Calculated properties

Crystal	Case	Method	Remark	Al-N distance in the transition state (breaking bond) [Å]	Magnitude of the transition state's imaginary frequency (rigid slab) [cm-1]	Net Bader charge on the adsorbate in the transition state [e]	Zero-point correction to the forward barrier [eV]
step Al(N,N'-dimethylacetamidinate)(CH3)2* → Al(CH3)2* + N,N'-dimethylacetamidinate* on Co(0001)	Me-amd: N,N'-dimethylacetamidinate	rev-vdW-DF2	-	2.71	90	0.03	-0.04
reaction Al(CH3CH(CH2)CH3)(dmap)* → Al(CH3CH(CH2)CH3)* + dmap* on Al/Cu-terminated θ-CuAl2(101)	dmap: 1-dimethylamino-2-propoxide	rev-vdW-DF2	-	3.15	64	-0.32	-0.07
the reaction Al(N(CH3)2)3* → Al(N(CH3)2)2* + N(CH3)2* on Al-terminated RuAl(100) precovered with 1.9 Me-amd per nm²	1.61 nm² cell, Me-amd: N,N'-dimethylacetamidinate	rev-vdW-DF2	-	3.30	115	-0.57	-0.04
the reaction Al(N(CH3)2)3* → Al(N(CH3)2)2* + N(CH3)2* on Al/Ni-terminated NiAl(110) precovered with 6.1 Cl per nm²	1.64 nm² cell	rev-vdW-DF2	the layer rearranges into a higher form than its reference, and a lower one may exist; the search may have missed a lower arrangement of the layer	3.12	98	-0.17	-0.07
reaction Al(N(CH3)2)2(CH3O)* → Al(N(CH3)2)(CH3O)* + N(CH3)2* on Al-terminated D023-ZrAl3(110)	-	rev-vdW-DF2	-	3.13	123	-1.56	-0.08